At the scalar-relativistic r2SCAN level, the isolated neutral He–Be diatomic system (lowest state identified, negative values mean the beryllium end is negative) shows a dipole moment (1.2 Å apart) of -4.24 D, a dipole moment (1.3 Å apart) of -3.97 D, a dipole moment (1.4 Å apart) of -3.63 D, a dipole moment (1.5 Å apart) of -3.24 D, a dipole moment (1.6 Å apart) of -2.85 D and a dipole moment (1.8 Å apart) of -2.09 D. At the PBE0-D3(BJ) level, gaseous GeH3(NMe2) shows a dipole moment of 0.47 D, a HOMO energy of -6.27 eV, a computed HOMO-LUMO gap of 6.01 eV, a zero-point energy of 276.1 kJ/mol, a standard entropy at 298 K of 336 J/(mol K) and a harmonic wavenumber of the strongest infrared band of 2950 cm-1. According to scalar-relativistic r2SCAN, the isolated neutral Fe–Rb diatomic system (lowest state identified, negative values mean the rubidium end is negative) has a dipole moment (2 Å apart) of 5.77 D, a dipole moment (2.2 Å apart) of 6.06 D, a dipole moment (2.4 Å apart) of 6.30 D and a dipole moment (2.6 Å apart) of 6.59 D. At the scalar-relativistic r2SCAN level, the isolated neutral Tc–Cs diatomic system (lowest state identified, negative values mean the cesium end is negative) shows a dipole moment (0.35 Å apart) of -4.50 D, a dipole moment (0.4 Å apart) of -4.33 D, a dipole moment (0.45 Å apart) of -3.98 D, a dipole moment (0.5 Å apart) of -3.54 D, a dipole moment (0.6 Å apart) of 1.19 D and a dipole moment (0.7 Å apart) of -0.10 D. According to rev-vdW-DF2, gaseous Al(C9H22N3Si)(Me)2 (C9H22N3Si has SMILES [CH2-][Si](C)(C)C1N(C)CN(C)CN1C) (from the crystal with space group P21/c, 4 formula units per primitive cell) has a dipole moment of 4.11 D, a mean Al-C bond length of 1.994 Å and a mean Al-N bond length of 2.089 Å. At the PBE0-D3(BJ) level, gaseous [Sr(OtBu)2]2 shows a dipole moment of 9.24 D, a HOMO energy of -5.63 eV, a computed HOMO-LUMO gap of 4.29 eV, a zero-point energy of 1307.9 kJ/mol, a standard entropy at 298 K of 848 J/(mol K) and a harmonic wavenumber of the strongest infrared band of 3114 cm-1. At the ωB97X-V level, gaseous RuH(chd)(OH)(CO)2 (chd: 1,3-cyclohexadiene) (remark: a species has a lower, rearranged form) shows a dipole moment of 2.15 D. At the scalar-relativistic r2SCAN level, the isolated neutral Al–Hf diatomic system (lowest state identified, negative values mean the hafnium end is negative) shows a dipole moment (2 Å apart) of 2.07 D, a dipole moment (2.2 Å apart) of 1.41 D and a dipole moment (2.4 Å apart) of 1.60 D.